First-principles data

Mg14HfZn [Amm2, #38] was studied in r2SCAN, where its volume equals 21.7 Å³/atom. Within r2SCAN+U, Sr2CoPdO6 [P-1, #2] is found to have a volume of 12.0 Å³/atom.